Calculated properties

We ran DFT-LDA on the sodium calcium bromide NaCaBr₃ in Pm3̄m and found that its hole eff. mass (directional harmonic avg.) is 1.383 m_e. When SnSi₅C₆ in P3m1 is calculated with r2SCAN meta-GGA, the hole eff. mass (directional harmonic avg.) is 0.593 m_e. When ordered Hf₀.₂₅Zr₀.₇₅O₂ in Amm2 ((010) in-plane biaxial strain of +0.5%) is calculated with rSCAN (remark: doubtful), the hole eff. mass (directional harmonic avg.) is 1.287 m_e. We ran GGA-PBE on ordered Hf₀.₆Zr₀.₄S₂ in C2/m (ε = +2% along [010], all other strain components zero) and found that its hole eff. mass (directional harmonic avg.) is 0.713 m_e. We ran GLLB-SC on hafnium dioxide (HfO₂) in C2/m ((100) in-plane biaxial strain of +1.6%) and found that its hole eff. mass (directional harmonic avg.) is 5.465 m_e. When ordered WS₀.₇₅Se₁.₂₅ in P3m1 is calculated with rev-vdW-DF2, the hole eff. mass (directional harmonic avg.) is 0.862 m_e. We ran GGA-PBE on Al₃PAs₂ in P3m1 (in the unit cell of Ga₃PAs₂) and found that its hole eff. mass (directional harmonic avg.) is 0.261 m_e, its GH is 42.12 GPa, its VRH-averaged elastic modulus E is 105.4 GPa, its second-order elastic constant C11 is 134.3 GPa and its second-order elastic constant C12 is 42.83 GPa. When zirconium tetraiodide (ZrI₄) in P4̄3m ((001) in-plane biaxial strain of -1%) is calculated with DFT-LDA, the hole eff. mass (directional harmonic avg.) is 0.934 m_e, the strain energy per atom is 0.564 meV per atom and the mean in-plane stress σ∥ (positive = tensile) is -0.175 GPa. We ran GGA-PBE on ordered Cd₀.₂₅Zn₀.₇₅O in Amm2 ((001) in-plane biaxial strain of -1%) (remark: doubtful: the gap is so narrow that the bands may be inverted) and found that its hole eff. mass (directional harmonic avg.) is 0.159 m_e. When a two-dimensional crystal of GeSb₂Se₂Te₂ (biaxially strained in plane by -0.75%) is calculated with GGA-PBE, the hole eff. mass (directional harmonic avg.) is 0.401 m_e. We ran GGA-PBEsol on the lithium magnesium oxide Li₆MgO₄ in P6₃mc and found that its hole eff. mass (directional harmonic avg.) is 1.488 m_e. We ran DFT-LDA on the lead titanium oxide PbTiO₄ in Cmmm (biaxially strained by +2.4% in the (001) plane, cell otherwise fixed) and found that its hole eff. mass (directional harmonic avg.) is 1.842 m_e, its strain energy per atom is 15.01 meV per atom and its mean in-plane stress σ∥ (positive = tensile) is 8.382 GPa. When ordered W₀.₅Mo₀.₅O₃ in Pm (biaxially strained by +2% in the (001) plane, cell otherwise fixed) is calculated with rev-vdW-DF2 (remark: doubtful), the hole eff. mass (directional harmonic avg.) is 1.907 m_e. We ran r2SCAN meta-GGA on the lead scandium vanadium oxide Pb₂ScVO₆ in Amm2 (in the unit cell of Pb₂ScNbO₆) and found that its hole eff. mass (directional harmonic avg.) is 0.677 m_e. When ordered Ga₁.₅Al₀.₅O₃ in R3 ((0001) in-plane biaxial strain of -3%) is calculated with GGA-PBE, the hole eff. mass (directional harmonic avg.) is 1.320 m_e, the strain energy per atom is 27.16 meV per atom and the mean in-plane stress σ∥ (positive = tensile) is -15.10 GPa. We ran GGA-PBE on tetragonal calcium tungsten oxide ((001) in-plane biaxial strain of -1%) and found that its hole eff. mass (directional harmonic avg.) is 2.207 m_e, its strain energy per atom is 1.538 meV per atom and its mean in-plane stress σ∥ (positive = tensile) is -1.592 GPa. We ran PBE+D3(BJ) on Sb₃AsSe₃ in R3m ([11̄00] axis strained uniaxially by -2.4%) (remark: doubtful) and found that its hole eff. mass (directional harmonic avg.) is 0.683 m_e. We ran revPBE+D3(BJ) on ordered AlSe₀.₇₅S₀.₂₅ in P3m1 ((0001) in-plane biaxial strain of -3%) and found that its hole eff. mass (directional harmonic avg.) is 0.446 m_e, its strain energy per atom is 17.56 meV per atom and its mean in-plane stress σ∥ (positive = tensile) is -4.106 GPa. We ran GLLB-SC on the indium scandium oxide InSc₃O₆ in Pm (remark: doubtful) and found that its hole eff. mass (directional harmonic avg.) is 1.547 m_e. We ran rev-vdW-DF2 on ordered MoS₀.₅Te₁.₅ in P3m1 (remark: doubtful: the gap is so narrow that the bands may be inverted) and found that its hole eff. mass (directional harmonic avg.) is 1.268 m_e. We ran GGA-PBE on the lutetium gallium oxide LuGaO₃ in R3c (remark: doubtful) and found that its hole eff. mass (directional harmonic avg.) is 6.847 m_e. When ordered SnS₁.₅Se₀.₅ in P3m1 is calculated with PBE+D3(BJ), the hole eff. mass (directional harmonic avg.) is 0.562 m_e. When ordered Mg₀.₅Zn₀.₅SiO₃ in Cm is calculated with rSCAN (remark: doubtful), the hole eff. mass (directional harmonic avg.) is 1.993 m_e. We ran r2SCAN meta-GGA on SiO2 in Fd-3m (+2.4% uniaxial strain along [001]) (remark: doubtful) and found that its hole eff. mass (directional harmonic avg.) is 1.390 m_e.